{"formula": "gas-phase reaction AlH2(OMe) → AlH2 + OMe", "xc": "a collision-limit estimate on r2SCAN-D4//PBE0-D3(BJ)", "remark": "not checked against measurements", "upper-limit estimate of log10(k∞ / s⁻¹) at T = 200 °C": -32.0, "upper-limit estimate of log10(k∞ / s⁻¹) at T = 300 °C": -23.3, "upper-limit estimate of log10(k∞ / s⁻¹) at T = 400 °C": -17.2}
{"formula": "gas-phase reaction As(nPr)3 → As(nPr)2 + nPr", "xc": "a collision-limit estimate on r2SCAN-D4//PBE0-D3(BJ)", "remark": "not checked against measurements", "upper-limit estimate of log10(k∞ / s⁻¹) at T = 200 °C": -5.6, "upper-limit estimate of log10(k∞ / s⁻¹) at T = 300 °C": -1.0, "upper-limit estimate of log10(k∞ / s⁻¹) at T = 400 °C": 2.3}
{"formula": "gas-phase reaction ScCp2(SiMe3) → ScCp2 + SiMe3", "xc": "a collision-limit estimate on ωB97M(2)//PBE0-D3(BJ)", "remark": "not checked against measurements", "upper-limit estimate of log10(k∞ / s⁻¹) at T = 200 °C": -5.8, "upper-limit estimate of log10(k∞ / s⁻¹) at T = 300 °C": -1.4, "upper-limit estimate of log10(k∞ / s⁻¹) at T = 400 °C": 1.7}
{"formula": "the gas-phase reaction MoCl → Mo + Cl", "xc": "a collision-limit estimate on PBE0-D3(BJ)", "remark": "not checked against measurements", "upper-limit estimate of log10(k∞ / s⁻¹) at T = 200 °C": -26.0, "upper-limit estimate of log10(k∞ / s⁻¹) at T = 300 °C": -18.9, "upper-limit estimate of log10(k∞ / s⁻¹) at T = 400 °C": -14.0}
{"formula": "gas-phase reaction Zn(OAc)2 → Zn(OAc) + OAc", "xc": "a collision-limit estimate on PBE0-D3(BJ)", "remark": "not checked against measurements", "upper-limit estimate of log10(k∞ / s⁻¹) at T = 200 °C": -25.5, "upper-limit estimate of log10(k∞ / s⁻¹) at T = 300 °C": -17.5, "upper-limit estimate of log10(k∞ / s⁻¹) at T = 400 °C": -12.0}
{"formula": "gas-phase reaction Sn(CF3)Cl3 → Sn(CF3)Cl2 + Cl", "xc": "a collision-limit estimate on CCSD(T)//PBE0-D3(BJ)", "remark": "not checked against measurements", "upper-limit estimate of log10(k∞ / s⁻¹) at T = 200 °C": -21.3, "upper-limit estimate of log10(k∞ / s⁻¹) at T = 300 °C": -14.6, "upper-limit estimate of log10(k∞ / s⁻¹) at T = 400 °C": -9.8}
{"formula": "the gas-phase reaction ZnMe(NMe2) → ZnMe + NMe2", "xc": "a collision-limit estimate on ωB97M(2)//PBE0-D3(BJ)", "remark": "not checked against measurements", "upper-limit estimate of log10(k∞ / s⁻¹) at T = 200 °C": -14.7, "upper-limit estimate of log10(k∞ / s⁻¹) at T = 300 °C": -8.9, "upper-limit estimate of log10(k∞ / s⁻¹) at T = 400 °C": -4.8}
{"formula": "gas-phase reaction [GaMe2(NH2)]2 → 2 GaMe2(NH2)", "xc": "a collision-limit estimate on PBE0-D3(BJ)", "remark": "not checked against measurements", "upper-limit estimate of log10(k∞ / s⁻¹) at T = 200 °C": 0.3, "upper-limit estimate of log10(k∞ / s⁻¹) at T = 300 °C": 3.8, "upper-limit estimate of log10(k∞ / s⁻¹) at T = 400 °C": 6.3}
{"formula": "gas-phase reaction SnH3(NEtMe) → SnH2(NEtMe) + H", "xc": "a collision-limit estimate on PBE0-D3(BJ)", "remark": "not checked against measurements", "upper-limit estimate of log10(k∞ / s⁻¹) at T = 200 °C": -14.3, "upper-limit estimate of log10(k∞ / s⁻¹) at T = 300 °C": -8.9, "upper-limit estimate of log10(k∞ / s⁻¹) at T = 400 °C": -5.1}
{"formula": "the gas-phase reaction SeMe(NH2) → SeMe + NH2", "xc": "a collision-limit estimate on CCSD(T)//PBE0-D3(BJ)", "remark": "not checked against measurements", "upper-limit estimate of log10(k∞ / s⁻¹) at T = 200 °C": -8.4, "upper-limit estimate of log10(k∞ / s⁻¹) at T = 300 °C": -3.9, "upper-limit estimate of log10(k∞ / s⁻¹) at T = 400 °C": -0.7}
{"formula": "gas-phase reaction SeCl(OtBu) → SeCl + OtBu", "xc": "a collision-limit estimate on r2SCAN-D4//PBE0-D3(BJ)", "remark": "not checked against measurements", "upper-limit estimate of log10(k∞ / s⁻¹) at T = 200 °C": -6.2, "upper-limit estimate of log10(k∞ / s⁻¹) at T = 300 °C": -1.9, "upper-limit estimate of log10(k∞ / s⁻¹) at T = 400 °C": 1.2}
{"formula": "the gas-phase reaction HfCl4(py) → HfCl4 + pyridine", "case": "py: pyridine", "xc": "a collision-limit estimate on r2SCAN-D4//PBE0-D3(BJ)", "remark": "not checked against measurements", "upper-limit estimate of log10(k∞ / s⁻¹) at T = 200 °C": 7.8, "upper-limit estimate of log10(k∞ / s⁻¹) at T = 300 °C": 9.6, "upper-limit estimate of log10(k∞ / s⁻¹) at T = 400 °C": 10.8}